With r2SCAN, we obtain for a Si dangling bond bonded to two C atoms and one N atom near the interface between nitrided SiO2 and 4H-SiC(11-20) (0.6 Å into the 4H-SiC from interface 1, total charge 0, reaction: Si-F + H2O → Si-OH + HF) (remark: one path at one site in one model; an end point may not be fully relaxed; not checked against measurements) an E_TS − E_FS of 0.41 eV.